At the r²SCAN level, GdPd₂Ge (Pnma) shows a ρλ product along the least favorable axis of 48.9 ×10⁻¹⁶ Ω m² and a spin polarization of the current of 4 %. According to r²SCAN, La₂PtAu (Amm2) has a ρλ product along the least favorable axis of 14.2 ×10⁻¹⁶ Ω m².